First-principles data

| Formula | System | Theory | Remark | C_Q (e²qQ/h) of ¹⁷O [MHz] |
|---|---|---|---|---|
| amorphous InGaZnO4 generated with a cooling rate of 3 K/ps | O atom (bonded to 2 In, 1 Ga and 1 Zn; 3.38 Å from the defect) at an O vacancy (charge 0; the missing O was bonded to 3 In; nearest metals In at 1.7 Å, In at 2.1 Å, In at 2.4 Å, Ga at 2.9 Å and Ga at 3.5 Å) | HSE06 on r2SCAN geometries | such values missed their lab check; a learned potential made the glass | -1.93 |